First-principles data

O2 adsorbed on Rh(111) precovered with 1.3 acac per nm², 1.57 nm² cell, acac: acetylacetonate by rev-vdW-DF2 (remark: this method missed its lab check on clean surfaces) → adsorption energy E_ads (negative = bound) -1.77 eV
NH3 adsorbed on graphite(0001), coverage 0.77 per nm², intact by RPBE-D3//r2SCAN+rVV10 → adsorption energy (negative if bound) -0.15 eV
octafluorocyclobutane adsorbed on amorphous SiO2 with 4.1 Si-CH3 per nm², coverage 0.69 per nm², intact by ωB97M-V//r2SCAN+rVV10 (remark: not checked against measurements; one small patch, and a learned potential made the glass) → adsorption energy (negative if bound) -0.40 eV
HfCl4 adsorption on hydroxylated hexagonal La2O3(0001), OH coverage 10.0 nm⁻², coverage 0.83 per nm², intact by RPBE-D3//r2SCAN+rVV10 (remark: not checked against measurements; one of several forms of this termination; the surface is metastable, as it has a lower form; a bond of the surface opens) → adsorption energy (negative if bound) -3.19 eV
adsorption structure of SiH4 on unterminated cubic TaN(100), distorted, coverage 0.65 per nm², intact by r2SCAN+rVV10 (remark: this method missed its lab check; distant slab atoms move, so it may depend on the cell's size; the thin slab distorts; the surface is metastable, as it has a lower form; at best metastable, as a reacted form is lower in r2SCAN+rVV10) → adsorption energy (negative if bound) -1.23 eV
HF adsorbed on hydroxylated bixbyite In2O3(111), with 3.4 bridging OH per nm², coverage 0.56 per nm², intact by RPBE-D3//r2SCAN+rVV10 (remark: not checked against measurements; at best metastable, as a reacted form is lower in r2SCAN+rVV10) → adsorption energy (negative if bound) -0.85 eV
CH3OH* on PhEt-covered Mo(110) (1.7 PhEt nm⁻²), 1.75 nm² cell, PhEt: ethylbenzene by optB88-vdW//rev-vdW-DF2 (remark: the same calculation in rev-vdW-DF2 missed its lab check on clean surfaces; the search may have missed a lower arrangement of the layer) → adsorption energy E_ads (negative = bound) -0.67 eV
Zn(C2H5)(acac) adsorbed on the Ru(0001) surface, acac: acetylacetonate by r2SCAN+rVV10//rev-vdW-DF2 (remark: the same calculation in rev-vdW-DF2 missed its lab check) → adsorption energy E_ads (negative = bound) -3.25 eV, energy of formation from Zn(s), CH4(g), H2O(g) and H2(g) 4.63 eV
1,3-cyclohexadiene adsorbed on hydroxylated α-Al2O3(0001), with 15.3 bridging OH per nm², coverage 0.73 per nm², intact by r2SCAN+rVV10 (remark: not checked against measurements) → adsorption energy (negative if bound) -0.60 eV
CH3NCH2 on the (111) surface of nickel by rev-vdW-DF2 (remark: this method missed its lab check) → adsorption energy E_ads (negative = bound) -1.33 eV, reaction energy to form it from the gases CH4, NH3 and H2 1.77 eV
SiH2(NEt2)2 adsorbed on fluorinated wurtzite ZnO(10-10), with 11.9 F per nm², coverage 0.50 per nm², intact by rev-vdW-DF2//r2SCAN+rVV10 (remark: not checked against measurements; the surface is metastable, as it has a lower form; a bond of the surface opens) → adsorption energy (negative if bound) -1.45 eV
HN(CH3)2/TiSi(210) (Si termination, lattice parameters b < c < a) by r2SCAN+rVV10//rev-vdW-DF2 (remark: the same calculation in rev-vdW-DF2 missed its lab check) → adsorption energy E_ads (negative = bound) -1.50 eV, reaction energy to form it from the gases CH4, NH3 and H2 0.61 eV
SiH3N(CH3)2/W(110) (clean surface), coverage 0.88 per nm², intact by r2SCAN+rVV10 (remark: this method missed its lab check) → adsorption energy (negative if bound) -3.74 eV
HCOOH adsorbed on a free monolayer of MoS2, coverage 0.72 per nm², intact by r2SCAN+rVV10 (remark: not checked against measurements) → adsorption energy (negative if bound) -0.24 eV
additional F adatom on Ir(111) already carrying 7.8 F atoms/nm², 1.03 nm² cell by optB88-vdW//rev-vdW-DF2 (remark: the same calculation in rev-vdW-DF2 missed its lab check on clean surfaces) → adsorption energy E_ads (negative = bound) -3.47 eV, shift in adsorption energy vs. the clean surface (positive if weaker) 0.14 eV
TiCl4 on Ti-covered, Si-terminated TiSi2(111) (C54 phase, Ti coverage 17.6 nm⁻²), 1.36 nm² cell by RPBE//rev-vdW-DF2 (remark: the same calculation in rev-vdW-DF2 missed its lab check on clean surfaces; it may split as it lands) → adsorption energy E_ads (negative = bound) -4.09 eV, shift in adsorption energy vs. the clean surface (positive if weaker) -4.76 eV
HI adsorbed on the Si-terminated (112) surface of tetragonal MoSi2 by rev-vdW-DF2 (remark: this method missed its lab check; some starts fell apart, so it may be short-lived) → adsorption energy E_ads (negative = bound) -0.33 eV
SiH2(NHtBu)2 adsorbed on TiN(111), with a full layer of NH in the places of the next N, coverage 0.68 per nm², intact by rev-vdW-DF2 (remark: not checked against measurements; an idealized termination) → adsorption energy (negative if bound) -0.75 eV
NH2 on (2×1) Si0.5Ge0.5(100) with the dimer dangling bonds saturated by chlorine, one Cl per dimer atom, coverage 0.82 per nm², intact by rev-vdW-DF2//r2SCAN+rVV10 (remark: not checked against measurements; distant slab atoms move, so it may depend on the cell's size; one random arrangement of the alloy; at best metastable, as a reacted form is lower in r2SCAN+rVV10; a bond of the surface opens) → adsorption energy (negative if bound) -2.22 eV
RuCp2 adsorbed on AlN(0001), with NH2 on three in four of the top Al atoms and NH3 on the rest, coverage 1.00 per nm², intact by ωB97M-V//r2SCAN+rVV10 (remark: not checked against measurements; the slab has an unscreened polarization field) → adsorption energy (negative if bound) -0.61 eV
CH4 on a Ge(100)-(2×1) slab whose dimers each hold one OH and one H, with all OH on the same side of the row, coverage 0.78 per nm², intact by HSE06-D3//r2SCAN+rVV10 (remark: not checked against measurements) → adsorption energy (negative if bound) -0.15 eV
OH adsorbed on hydroxylated bixbyite Y2O3(111), with 3.1 bridging OH per nm², coverage 0.52 per nm², intact by RPBE-D3//r2SCAN+rVV10 (remark: not checked against measurements; the gap nearly closes, so it's sensitive to the cell and method) → adsorption energy (negative if bound) -1.87 eV
dicobalt hexacarbonyl tert-butylacetylene adsorbed on chlorinated monoclinic HfO2(-111), with 2.3 terminal Cl and 6.9 bridging Cl per nm², coverage 0.76 per nm², intact by r2SCAN+rVV10 (remark: not checked against measurements) → adsorption energy (negative if bound) -0.80 eV
1,2,4-triazole adsorbed on bare Cu(111), coverage 1.14 per nm², intact by rev-vdW-DF2 (remark: the same calculation in r2SCAN+rVV10 missed its lab check) → adsorption energy (negative if bound) -0.78 eV